CHNH2* → NH2* + CH* on Mo(111) / optB88-vdW//rev-vdW-DF2 (remark: not checked against measurements) / reaction energy (each species adsorbed separately) -1.24 eV
elementary step *Al(CH3) + *H → *Al + *CH4 over Ru(0001) / r2SCAN+rVV10//rev-vdW-DF2 (remark: this method puts whole depositions too far uphill) / reaction energy (each species adsorbed separately) 0.83 eV
the reaction iPr-amd* + CH3OH* → HiPr-amd* + CH3O* on Co(0001), HiPr-amd: N,N'-diisopropylacetamidine, iPr-amd: N,N'-diisopropylacetamidinate / rev-vdW-DF2 (remark: not checked against measurements) / reaction energy (each species adsorbed separately) -0.44 eV
amorphous SiO2 with 4.1 OH per nm², reaction [C5H9O2]* + Hf(NMe2)4 → NMe2* + [C5H9O2]Hf(NMe2)3 (Hf(NMe2)4 = tetrakis(dimethylamido)hafnium) at a full inhibitor layer of pivalic acid (bound by tBuCOOH + OH* → C5H9O2* + H2O; 2.8 per nm²), less one molecule per cell,, 1.45 nm² cell / HSE06-D3(BJ)//r2SCAN+rVV10 (remark: not checked against measurements; one patch of a glass that a learned potential made; the separated products may be too high; the slab has a lower form) / reaction energy (from the separated reactants to the separated products) -0.62 eV
reaction (MeCp)* → cyclo[C(CH2)CHCHCHCH]* + H* on Rh(111) / rev-vdW-DF2 (remark: not checked against measurements) / reaction energy (each species adsorbed separately) -0.42 eV
bare W(110), reaction [C2H5S]* + HfCl4 → Cl* + [C2H5S]HfCl3* at a full inhibitor layer of diethyl sulfide (bound by Et2S → C2H5S* + C2H5*; 2.7 per nm²), 1.48 nm² cell / rev-vdW-DF2//r2SCAN+rVV10 (remark: not checked against measurements) / reaction energy (from the separated reactants to the adsorbed products) -0.42 eV